First-principles data

Within rev-vdW-DF2, Pd in place of one Ti atom 0.8 Å below the Si/Ti-terminated TiSi(210) surface (axes b < c < a) is found to have a height of Pd above the clean surface's top atoms of -0.91 Å, a displacement of Pd from the lattice site of 0.07 Å, a distance from Pd to the nearest Si of 2.44 Å, a Bader charge of Pd of -0.60 e and a largest displacement of a host atom of 0.06 Å. the N-terminated (10-11) surface of epsilon-phase TaN containing one Pd-on-Ta point defect at a depth of 0.9 Å was studied in rev-vdW-DF2 (remark: a host atom moved far off its site), where its height of Pd above the clean surface's top atoms equals -1.15 Å, its displacement of Pd from the lattice site equals 0.31 Å, its distance from Pd to the nearest N equals 2.18 Å, its distance from Pd to the nearest Ta equals 2.61 Å, its Bader charge of Pd equals -0.30 e and its largest displacement of a host atom equals 1.27 Å.